Calculated properties

According to r2SCAN, CoPd4Zn5 in P4/mmm has a closest Co–Zn contact distance of 2.51 angstrom and a closest Pd–Zn contact distance of 2.60 angstrom. According to r2SCAN+rVV10, Ba4MnAs4 in P42/nmc has a closest Mn–As contact distance of 2.45 angstrom and a closest Ba–Mn contact distance of 3.35 angstrom. At the r2SCAN level, Pt2Ga2Al in P-3m1 shows a closest Pt–Ga contact distance of 2.50 angstrom and a closest Pt–Al contact distance of 2.59 angstrom. According to r2SCAN, KRhPu2S4 in Cmcm has a closest Rh–S contact distance of 2.32 angstrom, a closest Pu–S contact distance of 2.74 angstrom and a closest K–S contact distance of 3.15 angstrom. According to r2SCAN+U+rVV10, CrO(PO4) in P-1 has a closest P–O contact distance of 1.50 angstrom and a closest Cr–O contact distance of 1.55 angstrom. According to r2SCAN+rVV10, TlPb3S4 in Pmmm has a closest Pb–S contact distance of 2.94 angstrom and a closest Tl–S contact distance of 2.94 angstrom. At the r2SCAN level, SrZn2As2 in Pnma shows a closest Zn–As contact distance of 2.47 angstrom and a closest Sr–As contact distance of 3.19 angstrom. At the r2SCAN+rVV10 level, C5H6N4O3 in P21/c shows a closest H–N contact distance of 1.02 angstrom, a closest C–H contact distance of 1.08 angstrom, a closest C–O contact distance of 1.23 angstrom, a closest O–N contact distance of 1.26 angstrom and a closest C–N contact distance of 1.31 angstrom. At the r2SCAN level, potarite (PdHg) in P4/mmm shows a closest Pd–Hg contact distance of 2.86 angstrom. At the r2SCAN level, CaPd2In4 in Pnma shows a closest Pd–In contact distance of 2.75 angstrom and a closest Ca–In contact distance of 3.24 angstrom. According to r2SCAN+rVV10, KAlTe2 in C2/c has a closest Al–Te contact distance of 2.61 angstrom and a closest K–Te contact distance of 3.48 angstrom. According to r2SCAN, ordered Mg7Ga0.5Al0.5 in Amm2 has a closest Mg–Ga contact distance of 3.01 angstrom, a closest Mg–Al contact distance of 3.02 angstrom and a closest Mg–Mg contact distance of 3.05 angstrom. At the r2SCAN+U level, MnTi3Sn2(PO4)6 in R3 shows a closest P–O contact distance of 1.50 angstrom, a closest Ti–O contact distance of 1.85 angstrom, a closest Mn–O contact distance of 2.07 angstrom and a closest Sn–O contact distance of 2.18 angstrom. According to r2SCAN+U, MnF3 in C2/c has a closest Mn–F contact distance of 1.83 angstrom. According to r2SCAN+U, Ba2AlCr2F11 in P3_2 has a closest Al–F contact distance of 1.78 angstrom, a closest Cr–F contact distance of 1.95 angstrom and a closest Ba–F contact distance of 2.67 angstrom. At the r2SCAN level, Ba2Mg6Al in C2/m shows a closest Mg–Al contact distance of 2.84 angstrom, a closest Mg–Mg contact distance of 2.97 angstrom and a closest Ba–Mg contact distance of 3.64 angstrom.